Computed values

According to r2SCAN meta-GGA, KVO₂(HPO₄) in #61 has an electrons per atom (filled shells, P 3p) of 1.1, a band centre from the valence band top (filled shells, P 3p) of -4.88 eV, an electrons per atom (filled shells, O 2p) of 4.9 and a band centre from the valence band top (filled shells, O 2p) of -2.40 eV.
At the r2SCAN meta-GGA level, Ti₆MoFe₅ in #65 shows a site moments (Mo) of 0.39 μB.